{"formula": "TaNbW2BC", "sg": "P1, #1", "xc": "r2SCAN+D3(BJ)-ATM", "DOS near E_F (about ±0.4 eV) [states/eV per atom]": 0.359, "alloy formation enthalpy from the Pm parent compounds TaNbW2C2 and TaNbW2B2 [meV per atom]": -17.72}
{"formula": "KLi2P", "sg": "R-3m, #166", "xc": "DFT-PBEsol", "remark": "doubtful", "static relative permittivity": 13.2}
{"formula": "1T-NbSe2", "sg": "P-3m1", "case": "at 8 GPa", "xc": "HSE06+D3(BJ)", "DOS near E_F (about ±0.2 eV) [states/eV per atom]": 0.389, "⟨v_F⟩ [10⁵ m/s]": 7.006}
{"formula": "ordered Hf0.5Zr1.5Ni", "sg": "P4mm, #99", "xc": "DFT-HSE06", "enthalpy of formation [eV per atom]": -0.24}
{"formula": "NbRhSi", "sg": "F-43m, #216", "xc": "DFT-r2SCAN", "reciprocal of the direction-averaged inverse hole effective mass [m0]": 0.411, "shear modulus (VRH average) [GPa]": 84.06, "Hill Young's modulus E_H [GPa]": 221.2, "stiffness matrix element C11 [GPa]": 282.8, "stiffness matrix element C12 [GPa]": 159.1}
{"formula": "InAlBP3", "sg": "P3m1, #156", "xc": "LDA+SOC", "computed VBM–CBM gap [eV]": 0.15}
{"formula": "beta-cobalt(II) pyroarsenate", "sg": "C2/m, #12", "xc": "mBJ", "remark": "doubtful", "reciprocal of the direction-averaged inverse hole effective mass [m0]": 5.385}
{"formula": "BaTeS2", "sg": "P4mm, #99", "xc": "PET-OMAD-S (machine-learned potential)", "maximum zone-centre phonon frequency ω_max of the modelled cell [cm⁻¹]": 226.0}
{"formula": "YAuSSe", "sg": "Cmm2, #35", "xc": "DFT-HSE06", "volume per atom [Å^3/atom]": 22.8}
{"formula": "InGa3AlAs2Sb3", "sg": "Cm, #8", "case": "at 6 GPa", "xc": "PET-MAD-S 1.6 (machine-learned potential)", "volume per atom [Å^3/atom]": 25.0}
{"formula": "TaNbPt4Al6", "sg": "I4/mmm, #139", "xc": "DFT (LDA)", "computed VBM–CBM gap [eV]": 0.00}
{"formula": "BaAu2P4", "sg": "Fddd", "case": "+1% biaxial strain in the (010) plane", "xc": "DFT-HSE06", "computed VBM–CBM gap [eV]": 0.67}